First-principles data

Crystal; Method; Remark; Rate per path of exchange with a surface atom (25 °C) [s⁻¹]; Rate per path of exchange with a surface atom (100 °C) [s⁻¹]; Rate per path of exchange with a surface atom (250 °C) [s⁻¹]; Rate per path of exchange with a surface atom (400 °C) [s⁻¹]
isolated Ru adatom on Cu(111) whose top layer contains Co at a fraction of 1/4; transition-state theory on PBEsol; "not checked against measurements; a lower site may have been missed; the added element's arrangement is assumed; the prefactor is assumed, and may be tenfold off"; 1.7e-08; 0.00017; 6.3; 2100
isolated Mo adatom on Ta(110) whose top layer contains Ni at a fraction of 1/4; transition-state theory on PBEsol; "not checked against measurements; the added element's arrangement is assumed; the prefactor is assumed, and may be tenfold off"; 2.5e+08; 1.8e+09; 1.7e+10; 5.8e+10